DFT results

Calculations on Sn₂Si₄C₅Ge (Pmm2, orthorhombic) (at 15 GPa) with r2SCAN-L yield a theoretical energy band gap of 0.00 eV.

Calculations on Ba₂GaAl (R3m, rhombohedral) with GGA-PBEsol yield a formation enthalpy of -0.31 eV atom⁻¹.

With TPSS, we obtain for Cs₂Zn₂SbP (P6̄m2, hexagonal) a formation enthalpy of -0.32 eV atom⁻¹.

Calculations on Zr₃VC₃N (R3m, rhombohedral) with SG4 yield a formation enthalpy of -1.03 eV atom⁻¹.